Crystal & Space group & System & Method & Work function [eV] \\
\hline
Ho$_{2}$CdGe$_{2}$ (holmium cadmium germanide) & P4/mbm & (110)-oriented surface, top layer Ho, then 2 Cd & r2SCAN & 3.49 \\